Simulation summary

Within DFT-PBEsol, NaSrFeF6 (P2_12_12_1) (remark: the magnetic order is undecided) is found to have a largest atomic magnetic moment of 3.88 μB, a magnetization of 0.22 T and an E(lowest non-FM order) − E(FM) of 0.0 meV per magnetic atom.